α-cristobalite SiO2(101) with 4.9 single silanols per nm², band of the C-C stretch of CH3 bonded to C (mixed with the rock of CH3 bonded to C; skeletal bend at C bonded to three C and O; the higher in wavenumber of 2 such; 2 modes per cell) at the reacting site after the step O-HfCl3* + tBuOH → O-HfCl2(OtBu)* + HCl (earlier: HfCl4 binds at O-H and loses Cl as HCl), 1.6 nm² cell | PBEsol (remark: such values missed their lab check in r2SCAN+rVV10; the product may have lower forms) | intensity-weighted mean harmonic frequency 1229 cm⁻¹